r2SCAN+rVV10 gives the etch step *AsH + HBr(g) → Br (on 1 Ga) + *AsH-H (HBr splitting its H-Br bond; once the site has reacted with 1 HBr) on bare GaAs(110) (1.35 nm² cell) (remark: charges from the smooth valence density) a total Bader charge of the atoms that came from the gas (after the step, with any gaseous product gone) of -0.74 e.
r2SCAN+rVV10 gives the etch step *GeF + HF(g) → *GeF-F + H (on 1 O) (HF splitting its H-F bond; once the site has reacted with 1 HF) on rutile-structured GeO2 (110) surface without adsorbates (1.07 nm² cell) (remark: other bonds change too; sensitive to the slab's thickness; charges from the smooth valence density) a total QTAIM charge of the gas-derived atoms at the transition state of -0.04 e.
r2SCAN+rVV10 predicts that the etch step SF4(g) → 2 F (each on 1 Al) + SF2 (on 1 N), with the surface's Al-N formed, and Al-N parted (SF4 breaking its S-F bond) on AlN(10-10) (clean surface) (0.93 nm² cell) (remark: crowded by its periodic images; charges from the smooth valence density) has an overall Bader (AIM) charge on the atoms of gas-phase origin with the products adsorbed on the surface of -0.68 e.
r2SCAN+rVV10 predicts that the etch step SF4(g) → F (on 1 Ga) + SF3 (on 1 Sb) (SF4 breaking its S-F bond) on bare GaSb(110) (1.58 nm² cell) (remark: charges from the smooth valence density) has an overall Bader (AIM) charge on the atoms of gas-phase origin with the products adsorbed on the surface of -0.50 e.
r2SCAN+rVV10 gives the etch step HCl(g) → Cl (on 1 Zr) + H (on 1 O) (HCl splitting its H-Cl bond, starting over Zr and O) on fluorinated monoclinic ZrO2(001), with 7.5 bridging F per nm² (1.07 nm² cell) (remark: charges from the smooth valence density) an overall Bader (AIM) charge on the atoms of gas-phase origin with the products adsorbed on the surface of 0.02 e.